First-principles data

| Compound | Symmetry | Case | Theory | Surface energy γ̄ (mean of top and bottom surfaces) [J/m^2] | Mean direction-averaged surface stress (tensile positive) [N/m] |
|---|---|---|---|---|---|
| tetragonal Nb4SrO6 | P4/mmm, No. 123 | (0 0 1) slab, outermost layer Sr, subsurface O and, on the other side, outermost layer 2 O, subsurface Nb | r2SCAN | 1.06 | 0.7 |